Within transition-state theory on optB88-vdW//r2SCAN+rVV10, the reaction Mo(PhEt)2 → C16H19Mo* + H* (by C-H scission; Mo(PhEt)2 = bis(ethylbenzene)molybdenum) at a full inhibitor layer of butanethiol (bound by BuSH → C4H9* + S* + ½ H2; 2.7 per nm²), less one molecule per cell, on W(110) (clean surface) (surface cell area 1.48 nm², p = 10 Pa) (remark: not checked against measurements; a structure isn't fully relaxed; with estimated vibrations) is found to have a base-10 logarithm of the reactive sticking coefficient, 250 °C of 0.0. the gas-phase reaction RuO4 + Si(OH)(CH3)(OSiH3)2 → RuO3(OSi(CH3)(OSiH3)2)(OH) (second reactant: a molecular model of a silanol beside a methyl; surface modeled: a low-k organosilicate) was studied in transition-state theory with Eckart tunneling on ωB97M-V//ωB97X-D3(BJ) (remark: not checked against measurements), where its log10 per-collision reaction probability (HPL, 100 °C) equals -22.0, its log10 per-collision reaction probability (HPL, 200 °C) equals -18.6, its log10 per-collision reaction probability (HPL, 300 °C) equals -16.4 and its log10 per-collision reaction probability (HPL, 400 °C) equals -14.9. The reaction O-H* + Hf(NEtMe)4 → O-Hf(NEtMe)3* + HNEtMe (with further changes of bonds; Hf(NEtMe)4 = tetrakis(ethylmethylamido)hafnium) on a-SiO2 slab with 4.1 surface OH per nm² (surface cell area 1.45 nm², p = 10 Pa) was studied in transition-state theory on optB88-vdW//r2SCAN+rVV10 (remark: r2SCAN+rVV10 missed its lab check on sticking probabilities; an upper limit; no saddle was found; one patch of a glass that a learned potential made; the slab has a lower form), where its base-10 logarithm of the reactive sticking coefficient, 250 °C equals 0.0. Within transition-state theory with Eckart tunneling on ωB97M-V//ωB97X-D3(BJ), the gas-phase reaction HCl + Si(NH2)(OSiH3)3 → NH3 + SiCl(OSiH3)3 (second reactant: a molecular model of an amino group on oxide; surface modeled: silicon oxynitride) (remark: not checked against measurements; overstated, as the saddle lies below the reactants) is found to have a log10 per-collision reaction probability (HPL, 100 °C) of -6.5, a log10 per-collision reaction probability (HPL, 200 °C) of -6.3, a log10 per-collision reaction probability (HPL, 300 °C) of -6.1 and a log10 per-collision reaction probability (HPL, 400 °C) of -6.0. the gas-phase formation of Zr(SiH3)F3 and SiH3F from ZrF4 and Si2H6 by silylation was studied in transition-state theory with Eckart tunneling on ωB97M-V//ωB97X-D3(BJ) (remark: not checked against measurements), where its log10 per-collision reaction probability (HPL, 100 °C) equals -23.8, its log10 per-collision reaction probability (HPL, 200 °C) equals -19.7, its log10 per-collision reaction probability (HPL, 300 °C) equals -17.0 and its log10 per-collision reaction probability (HPL, 400 °C) equals -15.1. Within transition-state theory with Eckart tunneling on ωB97M-V//ωB97X-D3(BJ), the gas-phase abstraction TiCpCl3 + SiH3 → TiCpCl2 + SiH3Cl (remark: not checked against measurements; overstated, as the saddle lies below the reactants) is found to have a log10 per-collision reaction probability (HPL, 100 °C) of -5.6, a log10 per-collision reaction probability (HPL, 200 °C) of -5.5, a log10 per-collision reaction probability (HPL, 300 °C) of -5.4 and a log10 per-collision reaction probability (HPL, 400 °C) of -5.3. Within transition-state theory with Eckart tunneling on ωB97M-V//ωB97X-D3(BJ), the gas-phase reaction Si(CH3)3(NHSi(CH3)3) + Si(NH2)(OSiH3)3 → Si(CH3)3(NHSi(OSiH3)3) + Si(CH3)3(NH2) (second reactant: a molecular model of an amino group on oxide; surface modeled: silicon oxynitride) (remark: not checked against measurements) is found to have a log10 per-collision reaction probability (HPL, 100 °C) of -27.7, a log10 per-collision reaction probability (HPL, 200 °C) of -23.8, a log10 per-collision reaction probability (HPL, 300 °C) of -21.3 and a log10 per-collision reaction probability (HPL, 400 °C) of -19.5. the gas-phase ligand-exchange reaction SiBr4 + AlH(CH3)2 → SiHBr3 + Al(CH3)2Br was studied in transition-state theory with Eckart tunneling on ωB97M-V//ωB97X-D3(BJ) (remark: not checked against measurements; overstated, as the saddle lies below the reactants), where its log10 per-collision reaction probability (HPL, 100 °C) equals -5.4, its log10 per-collision reaction probability (HPL, 200 °C) equals -5.4, its log10 per-collision reaction probability (HPL, 300 °C) equals -5.5 and its log10 per-collision reaction probability (HPL, 400 °C) equals -5.5. The reaction N-H* + Hf(OtBu)4 → N-Hf(OtBu)3* + tBuOH (Hf(OtBu)4 = tetrakis(tert-butoxo)hafnium) at a full inhibitor layer of acetic acid (bound by AcOH + NH2* → C2H3O2* + NH3; 4.3 per nm²) on amorphous Si3N4 surface with 4.3 NH2 nm⁻² and 4.3 NH nm⁻² (surface cell area 1.16 nm², p = 10 Pa) was studied in transition-state theory on ωB97M-V//r2SCAN+rVV10 (remark: not checked against measurements; from a constrained structure, not a true saddle; its edge-sharing tetrahedra may be unusually reactive; one patch of a glass that a learned potential made; the slab has a lower form; with estimated vibrations), where its base-10 logarithm of the reactive sticking coefficient, 250 °C equals -22.5. the gas-phase formation of MoO(SiH3)Cl2 and HCl from MoOCl3 and SiH4 by silylation was studied in transition-state theory with Eckart tunneling on ωB97M-V//ωB97X-D3(BJ) (remark: not checked against measurements), where its log10 per-collision reaction probability (HPL, 100 °C) equals -19.8, its log10 per-collision reaction probability (HPL, 200 °C) equals -16.4, its log10 per-collision reaction probability (HPL, 300 °C) equals -14.2 and its log10 per-collision reaction probability (HPL, 400 °C) equals -12.6. the gas-phase protolysis Ir(acac)(CO)2 + N2H4 → Ir(NH2NH)(CO)2 + Hacac (Hacac: acetylacetone (enol), acac: acetylacetonate) was studied in transition-state theory with Eckart tunneling on ωB97M-V//ωB97X-D3(BJ) (remark: this method missed its lab check on rates), where its log10 per-collision reaction probability (HPL, 100 °C) equals -17.4, its log10 per-collision reaction probability (HPL, 200 °C) equals -14.8, its log10 per-collision reaction probability (HPL, 300 °C) equals -13.1 and its log10 per-collision reaction probability (HPL, 400 °C) equals -11.8. Within transition-state theory with Eckart tunneling on ωB97M-V//ωB97X-D3(BJ), the gas-phase protolysis Si(CH3)3(N(CH3)2) + HCl → SiCl(CH3)3 + HN(CH3)2 (remark: this method missed its lab check on rates; overstated, as the saddle lies below the reactants) is found to have a log10 per-collision reaction probability (HPL, 100 °C) of -7.0, a log10 per-collision reaction probability (HPL, 200 °C) of -6.6, a log10 per-collision reaction probability (HPL, 300 °C) of -6.3 and a log10 per-collision reaction probability (HPL, 400 °C) of -6.1. Within transition-state theory with Eckart tunneling on ωB97M-V//ωB97X-D3(BJ), the gas-phase reaction SiCl3(CH2CH2CH3) + Si(OH)(CH3)(OSiH3)2 → Si(CH3)(OSiH3)2(OSiCl2(CH2CH2CH3)) + HCl (second reactant: a molecular model of a silanol beside a methyl; surface modeled: a low-k organosilicate) (remark: not checked against measurements; part of the path wasn't followed, so the barrier may be higher) is found to have a log10 per-collision reaction probability (HPL, 100 °C) of -14.8, a log10 per-collision reaction probability (HPL, 200 °C) of -13.4, a log10 per-collision reaction probability (HPL, 300 °C) of -12.5 and a log10 per-collision reaction probability (HPL, 400 °C) of -11.9. Within transition-state theory with Eckart tunneling on ωB97M-V//ωB97X-D3(BJ), the ligand-exchange reaction Ni(tmeda)Cl2(g) + SiH2Cl2(g) → NiH(tmeda)Cl(g) + SiHCl3(g) (tmeda: tetramethylethylenediamine) (remark: not checked against measurements) is found to have a log10 per-collision reaction probability (HPL, 100 °C) of -12.1, a log10 per-collision reaction probability (HPL, 200 °C) of -10.9, a log10 per-collision reaction probability (HPL, 300 °C) of -10.2 and a log10 per-collision reaction probability (HPL, 400 °C) of -9.7. Within transition-state theory with Eckart tunneling on ωB97M-V//ωB97X-D3(BJ), the gas-phase reaction MoOF4 + Si(CH3)(OSiH3)3 → Mo(OSi(OSiH3)3)(CH3)F4 (second reactant: a molecular model of a methyl; surface modeled: a low-k organosilicate) (remark: not checked against measurements) is found to have a log10 per-collision reaction probability (HPL, 100 °C) of -35.7, a log10 per-collision reaction probability (HPL, 200 °C) of -29.6, a log10 per-collision reaction probability (HPL, 300 °C) of -25.6 and a log10 per-collision reaction probability (HPL, 400 °C) of -22.7. Within transition-state theory with Eckart tunneling on ωB97M-V//ωB97X-D3(BJ), the gas-phase reaction MoOCl4 + Si(OH)(OSiH3)3 → MoO(OH)Cl3 + SiCl(OSiH3)3 (second reactant: a molecular model of a lone silanol; surface modeled: silica) (remark: not checked against measurements) is found to have a log10 per-collision reaction probability (HPL, 100 °C) of -15.5, a log10 per-collision reaction probability (HPL, 200 °C) of -13.9, a log10 per-collision reaction probability (HPL, 300 °C) of -12.8 and a log10 per-collision reaction probability (HPL, 400 °C) of -12.0.